We ran r2SCAN+rVV10 on Bi4EuHg2Yb in I4mm and found that its magnetization M is 0.00 μ_B/atom.